Calculated properties

Boltzmann equation in PET-MAD, on a structure that the potential relaxed and DFT didn't gives mercury zinc sulfide (HgZnS2) in P3m1, #156 (temperature: 300, grain: 20) a mean lattice thermal conductivity at 300 K by the Boltzmann equation in a learned potential of 1.66 W/(m K), a lattice thermal conductivity in its best direction at 300 K by the Boltzmann equation in a learned potential of 1.91 W/(m K), a lattice thermal conductivity in its worst direction at 300 K by the Boltzmann equation in a learned potential of 1.17 W/(m K), a ratio of the best direction's lattice thermal conductivity to the worst's at 300 K by the Boltzmann equation in a learned potential of 1.62, a mean lattice thermal conductivity with one isotope of each element at 300 K by the Boltzmann equation in a learned potential of 1.69 W/(m K) and a mean width of the phonons, as a share of their frequency, at 300 K by the Boltzmann equation in a learned potential of 4.70 %.